Simulation summary

| Crystal | Space group | System | Functional | Remark | Result |
|---|---|---|---|---|---|
| baddeleyite-type HfO2 | - | titanium-vacancy pair (Ti(Hf)–V(Hf)) | HSE06 | some electrons of Ti_Hf–v_Hf(-5) may be the host's own; Ti_Hf–v_Hf(-5) may not be converged; Ti_Hf–v_Hf can rearrange into a lower defect; v_Hf(-4) may not be converged | Eb (Ti(Hf)^- + V(Hf)^4- ⇌ (Ti(Hf)-V(Hf))^5-, positive if bound) -0.58 eV |
| corundum (Al2O3) | - | fluorine-oxygen pair (F(O)–O(i)) | HSE06 | F_O–O_i(-1) has rearranged away from the named sites | Eb (Fermi level in the middle of the gap, positive if bound) 3.24 eV; Eb (Fermi level at the conduction band minimum, positive if bound) 2.49 eV |
| monoclinic ZrO2 | - | nitrogen-tantalum pair (N(O)–Ta(Zr)) | HSE06 | N_O–Ta_Zr(+8) may not be converged | Eb (N(O)^5+ + Ta(Zr)^+ + 2 h⁺ ⇌ (N(O)-Ta(Zr))^8+, positive if bound) -0.92 eV |
| alpha-quartz SiO2 | P3221 | carbon-fluorine pair (C(Si)–F(i)) | PBE0 | C_Si–F_i(+1) can rearrange into a lower defect; C_Si–F_i can rearrange into a lower defect; F_i(+1) can rearrange into a lower defect; F_i can rearrange into a lower defect | Eb (C(Si)^0 + F(i)^+ ⇌ (C(Si)-F(i))^+, positive if bound) 1.86 eV |